Calculated properties

Q: What does r2SCAN give for Sc7As3Se (space group No. 129)?
A: The computed band gap is 0.00 eV.

Q: What does r2SCAN give for Ti2NiS4 (space group No. 12)?
A: The computed band gap is 0.00 eV.

Q: What does HSE06 give for Zn5In4N6 (space group R-3m)?
A: The computed band gap is 0.81 eV.

Q: What does HSE06 give for Be4SrBaN4 (space group No. 125)?
A: The computed band gap is 2.64 eV.

Task: estimate the r2SCAN result for Ti2Hf5Sc2N10 (space group No. 2).
Answer: computed band gap 0.00 eV

Task: estimate the r2SCAN result for Nb2BaO4 (space group No. 57).
Answer: computed band gap 0.96 eV

Q: What does r2SCAN give for Cu4Ni7Si (space group No. 47)?
A: The computed band gap is 0.00 eV.

Task: estimate the HSE06 result for HgAl4O7 (space group C2/c).
Answer: computed band gap 3.89 eV